First-principles data

The reaction O-[C4H12NSi]* + Ru(EtCp)2 → O-Ru(EtCp)* + [C4H12NSi]EtCp (Ru(EtCp)2 = bis(ethylcyclopentadienyl)ruthenium) at a full inhibitor layer of bis(dimethylamino)dimethylsilane (bound by SiMe2(NMe2)2 + H* → SiC4H12N* + C2H7N; 1.8 per nm²), less one molecule per cell, on amorphous Al2O3 with 7.2 OH per nm² (1.11 nm² cell) was studied in optB88-vdW//r2SCAN+rVV10 (remark: not checked against measurements; a higher saddle may lie on the way; from a constrained structure, not a true saddle; one patch of a glass that a learned potential made; the slab has a lower form), where its apparent activation energy relative to the separated reactants equals 2.62 eV and its activation energy from the adsorbed state equals 4.05 eV.